Computed values

| Formula | Symmetry | Method | Result |
|---|---|---|---|
| orthorhombic SrRh₂Si₂ | Fddd | r²SCAN | field gradient Vzz (Sr) 4.27 ×10²¹ V/m²; field gradient's asymmetry (Sr) 0.38; quadrupole coupling size (Sr) 31.5 MHz; highest NQR line (Sr) 5.19 MHz; field gradient Vzz (Rh) 1.34 ×10²¹ V/m²; field gradient's asymmetry (Rh) 0.76 |
| C4H10Co2Cs2O12P4 | P21/c | r2SCAN+rVV10 | field gradient Vzz (Cs) 9.50 ×10²¹ V/m²; field gradient's asymmetry (Cs) 0.42; quadrupole coupling size (Cs) 0.788 MHz; highest NQR line (Cs) 0.166 MHz; field gradient Vzz (Co) -1.01 ×10²¹ V/m²; field gradient's asymmetry (Co) 0.19 |
| tetragonal YPd₁₄Au | P4/mmm | r²SCAN | field gradient Vzz (Y) -1.59 ×10²¹ V/m²; field gradient's asymmetry (Y) 0.00 |
| orthorhombic TbMgNi | Cmcm | r²SCAN | field gradient Vzz (Mg) -1.15 ×10²¹ V/m²; field gradient's asymmetry (Mg) 0.25; quadrupole coupling size (Mg) 5.53 MHz; highest NQR line (Mg) 1.64 MHz; field gradient Vzz (Ni) 5.84 ×10²¹ V/m²; field gradient's asymmetry (Ni) 0.43 |
| tetragonal MnPt₉Sn₂ | P4/mmm | r²SCAN | field gradient Vzz (Sn) 0.96 ×10²¹ V/m²; field gradient's asymmetry (Sn) 0.00 |
| CaMgIn2 | P4/mmm | r²SCAN | field gradient Vzz (Ca) -0.25 ×10²¹ V/m²; field gradient's asymmetry (Ca) 0.00; quadrupole coupling size (Ca) 0.248 MHz; highest NQR line (Ca) 0.053 MHz; field gradient Vzz (Mg) 0.26 ×10²¹ V/m²; field gradient's asymmetry (Mg) 0.00 |
| trigonal ScRhSb₂ | P3̄m1 | r²SCAN | field gradient Vzz (Sc) -4.03 ×10²¹ V/m²; field gradient's asymmetry (Sc) 0.00; quadrupole coupling size (Sc) 21.5 MHz; highest NQR line (Sc) 4.60 MHz; field gradient Vzz (Rh) 1.57 ×10²¹ V/m²; field gradient's asymmetry (Rh) 0.00 |
| InGaSn4 | Immm | r²SCAN | field gradient Vzz (In) 3.69 ×10²¹ V/m²; field gradient's asymmetry (In) 0.97; quadrupole coupling size (In) 68.9 MHz; highest NQR line (In) 10.6 MHz; field gradient Vzz (Ga) -2.54 ×10²¹ V/m²; field gradient's asymmetry (Ga) 0.74 |